Simulation summary

crystal; space group; system; theory; remark; ΔE_sub [eV]
hexagonal WVS4; P-6m2, #187; bismuth replacing vanadium (Bi_V), on 1 of 4 sublattice sites; PBE+D3(BJ); -; 5.04
monoclinic ordered W0.75Mo0.25Te2; Pm, #6; antimony replacing tellurium (Sb_Te) (site 8 of 8), on 1 of 16 sublattice sites; PET-OMat-S (machine-learned potential); doubtful: it includes the strain energy of another functional's geometry; 0.85
InTe; I4/mcm; Cd substituting for In (10-fold site), 1 in 16; DFT-PBEsol; doubtful; 0.51
orthorhombic VTiSi2; Cmmm, #65; hafnium replacing vanadium (Hf_V), on 1 of 8 sublattice sites; DFT-r2SCAN; -; 0.03